Computed values

phonons alone in r2SCAN, at 300 K gives Hf4Al3 [P6/mmm, no. 191] an electronic mean free path ℓ at T = 300 K calculated with r²SCAN of 12.1 nm. DFT (r2SCAN) predicts that CsInF4 [P4/mbm, no. 127] has a formation energy per atom of -2.94 eV/atom. DFT (r2SCAN) predicts that RaPdHg [P-62m, no. 189] has a net magnetization of 0.00 μB/atom. DFT (r2SCAN) predicts that LiMg2Ru [Fm-3m, no. 225] has a formation energy per atom of 0.03 eV/atom. DFT (r2SCAN) predicts that MoGa4 [Im-3m, no. 229] has a V/N of 19.9 Å³/atom. hybrid DFT (HSE06) gives Li2Si3O7 [Aem2, no. 39] a computed Eg of 7.25 eV. r2SCAN+D4 gives NbSeCl [C2/m, no. 12] a crystal density of 5.23 g/cc, an energy relative to the most stable decomposition products of 152 meV/atom and a total DOS at the Fermi energy of 0.02 per eV per atom. DFT (r2SCAN) gives Zr2NbGa2 [P4/mbm, no. 127] a net magnetization of 0.00 μB/atom. r2SCAN+rVV10 predicts that Li2RaBi2 [P4/nmm, no. 129] has a net magnetization of 0.00 μB/atom. DFT (r2SCAN) gives BeB2Se4 [I-42m, no. 121] a crystal density of 4.87 g/cc, an energy relative to the most stable decomposition products of 112 meV/atom and a cohesion energy of 4.06 eV/atom. DFT (r2SCAN) gives Ca3Ni4Ga4 [I-43m, no. 217] a crystal density of 5.35 g/cc, an energy relative to the most stable decomposition products of -36 meV/atom, a cohesion energy of 3.80 eV/atom and a total DOS at the Fermi energy of 0.40 per eV per atom. r2SCAN+rVV10 predicts that KMn2AsSe [I4mm] has a highest hole effective mass in any crystal direction of 33.67 m₀, a vertical energy spacing from the valence band edge to the next band below of 0.82 eV, a minimum interband spacing to the next-higher band over near-edge electron states of 0.08 eV and a smallest separation ΔE_min to the next band for near-edge hole states of 0.42 eV.